{"formula": "Rb₃SbCl₆", "sg": "Fm3̄m, no. 225", "xc": "r²SCAN+rVV10", "net magnetic moment μ [μB/atom]": 0.00}